First-principles data

Compound, Case, Theory, Remark, Result
gas-phase reaction La(OAc)3 → La(OAc)2 + OAc, -, a collision-limit estimate on PBE0-D3(BJ), not checked against measurements, "log10(k∞,max/s⁻¹) at 200 °C -41.9; log10(k∞,max/s⁻¹) at 300 °C -31.2; log10(k∞,max/s⁻¹) at 400 °C -23.6"
the gas-phase reaction Ru(CO)4(CNMe) → Ru(CO)4 + CNMe, CNMe: methyl isocyanide, a collision-limit estimate on ωB97M-V//PBE0-D3(BJ), not checked against measurements, "log10(k∞,max/s⁻¹) at 200 °C 1.6; log10(k∞,max/s⁻¹) at 300 °C 4.5; log10(k∞,max/s⁻¹) at 400 °C 6.6"
gas-phase reaction [AlMeCl2]2 → 2 AlMeCl2, -, a collision-limit estimate on ωB97M(2)//PBE0-D3(BJ), not checked against measurements, "log10(k∞,max/s⁻¹) at 200 °C 5.8; log10(k∞,max/s⁻¹) at 300 °C 8.1; log10(k∞,max/s⁻¹) at 400 °C 9.8"
the gas-phase reaction InCl2(Me-amd) → InCl2 + Me-amd, "Me-amd: N,N'-dimethylacetamidinato", a collision-limit estimate on r2SCAN-D4//PBE0-D3(BJ), not checked against measurements, "log10(k∞,max/s⁻¹) at 200 °C -14.8; log10(k∞,max/s⁻¹) at 300 °C -8.7; log10(k∞,max/s⁻¹) at 400 °C -4.4"
gas-phase reaction AlBr3(py) → AlBr3 + pyridine, py: pyridine, a collision-limit estimate on ωB97M(2)//PBE0-D3(BJ), not checked against measurements, "log10(k∞,max/s⁻¹) at 200 °C 0.1"